{"formula": "La2ZnIrO6", "sg": "P21/c", "case": "(010) surface, 11.5 Å film", "xc": "DFT (r2SCAN)", "remark": "doubtful: two programs disagree under PBEsol", "magnetization M [μB per atom]": 0.1}
{"formula": "NiCdF4", "case": "thin film exposing the (010) face, film thickness ca. 10 Å, Miller indices {110} referred to the underlying tetragonal lattice", "xc": "DFT (PBEsol)", "magnetization M [μB per atom]": 0.3}
{"formula": "rhombohedral GaTiO3", "sg": "R3c, #161", "xc": "DFT (PBEsol)", "magnetization M [μB per atom]": 0.2}
{"formula": "orthorhombic CrBa2F6", "sg": "Cmce, #64", "xc": "DFT (PBEsol)", "magnetization M [μB per atom]": 0.4}
{"formula": "monoclinic TiBrClI", "sg": "P21/m, #11", "xc": "N12", "remark": "doubtful: the cell's symmetry or starting geometry may have kept it from a lower structure", "magnetization M [μB per atom]": 0.0}
{"formula": "CoNi4Cu3", "sg": "P3m1", "xc": "DFT (PBEsol)", "magnetization M [μB per atom]": 0.5}
{"formula": "monoclinic ZrMnS3", "sg": "P21/m, #11", "case": "(100) face, 13.9 Å thick layer", "xc": "optB86b-vdW", "magnetization M [μB per atom]": 0.9}
{"formula": "monoclinic MnCaF6", "sg": "C2/m, #12", "case": "(010) face, 8.6 Å thick layer", "xc": "DFT (PBEsol)", "magnetization M [μB per atom]": 0.4}